| formula | symmetry | system | theory | result |
|---|---|---|---|---|
| ordered BeSe$_{0.2}$S$_{0.8}$ | No. 160 | bromine substituting for sulfur | the study of a defect in HSE06 (with r2SCAN's lattice and size correction) | E$_{C}$ − E$_{D}$ for Br (HSE06) 0.60 eV; HSE06 defect acceptor level above the VBM 3.21 eV; deepest defect transition level measured from the nearer of the VBM and CBM (HSE06) 0.60 eV |
| tungsten(IV) sulfide | No. 194 | bromine substituting for sulfur | the study of a defect in HSE06 (in r2SCAN+rVV10's lattice) | E$_{C}$ − E$_{D}$ for Br (HSE06) 0.46 eV; deepest defect transition level measured from the nearer of the VBM and CBM (HSE06) 0.46 eV |